We ran HSE06 on the (100) YNiSiN surface (P4/nmm) (9.0 Å film) and found that its average DOS within approximately ±0.2 eV of the Fermi level is 0.427 states/eV per atom. When a neutral vacant Co site in Sc$_{2}$Co$_{2}$Si (P$\bar{1}$) (30-atom cell, from the pure elements) is calculated with PET-OMat-S (machine-learned potential), the E$_{form}$ is 1.45 eV. When the (11$\bar{2}$0) InAl$_{2}$B$_{2}$As$_{5}$ surface (R3m) (5.7 Å film) is calculated with HISS, the theoretical band gap is 0.90 eV. We ran PBEsol on the (10$\bar{1}$0) Ti$_{2}$Ge surface (P$\bar{6}$2m) (17.9 Å film) and found that its specific surface energy is 2.37 J/m². We ran optB88-vdW on an I-for-Te substitution (site 1 of 5) in Hf$_{3}$ZrSe$_{3}$Te$_{5}$ (P3m1) (1 in 20) (remark: doubtful: it includes the strain energy of another functional's geometry) and found that its energy of substitution is -0.53 eV. We ran r2SCAN on V4N3 (I4/mmm) and found that its cell volume per atom is 9.4 Å3/atom. When the (010) surface of VRuO3 (P-1) (8.5 Å film) is calculated with PBEsol, the average DOS within approximately ±0.2 eV of the Fermi level is 0.418 states/eV per atom, the spin polarization around the Fermi energy is 38.43 % and the maximum site-projected spin moment is 0.316 Bohr magnetons. When the (10$\bar{1}$0) LaY$_{2}$In$_{6}$ surface (P6/mmm) (22.1 Å film) is calculated with r2SCAN, the specific surface energy is 0.71 J/m². When the (010) YNbN$_{2}$ surface (Pnma) (6.5 Å film) is calculated with r2SCAN, the work function Φ is 3.33 eV. We ran HSE06 on a neutral vacant Sn site (site 1 of 2) in Mg$_{4}$GaSn$_{3}$ (P4/mmm) (32-atom cell, from the pure elements) (remark: doubtful: it includes the strain energy of another functional's geometry) and found that its E$_{form}$ is 0.27 eV. We ran DD-r²SCANH on Al substituting for Cu in RaCuB2O5 (C2) (20% Al) (remark: doubtful: the k-mesh, or the interpolation on it, may be too coarse) and found that its theoretical HOMO-LUMO energy gap ΔE$_{HL}$ is 0.723 eV. We ran PBEsol on the (100) ErSF surface (P4/nmm) (5.6 Å film) (remark: not the ground state) and found that its magnetization M is 0.97 μB per atom. When MgZnHg2SeTe3 (Pmm2) is calculated with PBEsol, the aggregate shear-wave velocity V$_{S}$ is 1.559 km s⁻¹ and the Debye characteristic temperature from elastic data is 166.2 K. When the (111) Na$_{2}$PdH$_{6}$ surface (Fm$\bar{3}$m) (16.7 Å film) is calculated with HSE06, the ionization energy is 6.36 eV. We ran r2SCAN on a Mn-for-Ti substitution in Ba$_{2}$Ti$_{2}$O$_{5}$ (P4/mmm) (1 in 8) and found that its a-axis lattice constant is 3.995 Å, its length of lattice vector c is 8.173 Å, its average nearest-neighbor distance at the 5-coordinate dopant site is 2.126 Å and its lattice volume change on a per-atom basis is 1.175 %. We ran r2SCAN on rock-salt indium(III) arsenide (Fm$\bar{3}$m) and found that its average DOS within approximately ±0.2 eV of the Fermi level is 0.543 states/eV per atom and its mean magnitude of the group velocity on the Fermi surface is 7.956 10⁵ m/s. When the (10$\bar{1}$0) Ca$_{2}$CdO$_{3}$ surface (P$\bar{3}$m1) (11.7 Å film) is calculated with PBEsol, the conduction band minimum below the vacuum level is 2.54 eV. We ran PBEsol on the (100) surface of barium strontium zinc phosphide BaSrZnP2 (Cmc21, #36) (4.2 Å slab) and found that its conduction band minimum below the vacuum level is 1.47 eV. We ran TM on Cd$_{6}$S$_{2}$Se$_{3}$Te (P31m) and found that its directionally averaged hole effective mass (harmonic mean) is 0.292 m_0. We ran EAM (force field) on Cu$_{3}$Ag$_{4}$AuAl (Cm) and found that its G$_{VRH}$ is 36.53 GPa, its polycrystalline Young's modulus (Hill) is 99.98 GPa, its largest normal-mode wavenumber at the simulation cell's Brillouin-zone center is 249.1 cm-1, its mixing enthalpy with respect to Cm Ag$_{4}$Au$_{4}$Al and Cm Cu$_{4}$Ag$_{4}$Al is -21.48 meV atom⁻¹, its Poisson's ratio (Voigt–Reuss–Hill average) is 0.368 and its aggregate compressional wave velocity V$_{P}$ is 4.170 km s⁻¹. When an atomically thin sheet of C$_{3}$NH$_{5}$Br is calculated with r2SCAN, the conduction band minimum below the vacuum level is 2.87 eV. We ran r²SCAN+SOC on the (10$\bar{1}$0) ThPtAl surface (P$\bar{6}$2m) (12.5 Å film) and found that its average DOS within approximately ±0.2 eV of the Fermi level is 0.605 states/eV per atom. When a Sn-for-Cu substitution in copper(I) dicyanamide (Cmcm) (1 in 6) is calculated with r²SCAN+D3(BJ)-ATM (remark: doubtful: the cell isn't fully relaxed), the total spin moment m$_{s}$ of the cell is 0.625 Bohr magnetons and the maximum site-projected spin moment is 0.087 Bohr magnetons. We ran HSE06 on a Cu-for-Be substitution (site 1 of 2) in Be$_{2}$SnSiP$_{4}$ (I$\bar{4}$) (1 in 10) and found that its theoretical HOMO-LUMO energy gap ΔE$_{HL}$ is 0.000 eV. When Sn substituting for Nb in Mg2ScNbO6 (R3) (1 in 4) is calculated with MACE-MPA-0+D3(BJ) (machine-learned potential), the energy of substitution is 4.20 eV. We ran PBEsol on a Nb-for-Ge substitution in alpha-germanium monoselenide (6.25% Nb) and found that its theoretical HOMO-LUMO energy gap ΔE$_{HL}$ is 0.000 eV. When Pu$_{2}$Zn$_{3}$Pd (R$\bar{3}$m) is calculated with LDA (remark: not the ground state; doubtful: it includes the strain energy of another functional's geometry), the mixing enthalpy with respect to Fd$\bar{3}$m PuZn$_{2}$ and Fd$\bar{3}$m PuPd$_{2}$ is -23.38 meV atom⁻¹. We ran r2SCAN on a Mg-for-Al substitution in manganese aluminium boride MAB phase (1 in 5) and found that its energy of substitution is 0.98 eV. We ran LDA on hcp cobalt metal and found that its average DOS within approximately ±0.4 eV of the Fermi level is 1.123 states/eV per atom, its spin polarization around the Fermi energy is -33.04 % and its maximum site-projected spin moment is 1.575 Bohr magnetons. In experiments on it, the ordered moment is 1.72 μB (for Co, 0 K, neutron diffraction). We ran r2SCAN on PdNiSn (P2$_{1}$/m) and found that its theoretical band gap is 0.00 eV. We ran GAM on the (010) Pb$_{2}$Cd$_{2}$S$_{3}$Te surface (Cm) (6.1 Å film) and found that its conduction band minimum below the vacuum level is 3.12 eV. We ran r2SCAN on a (100) film of HfNbAg (about 8 Å thick, with Cu for the outermost Ag) and found that its average DOS within approximately ±0.2 eV of the Fermi level is 0.785 states/eV per atom.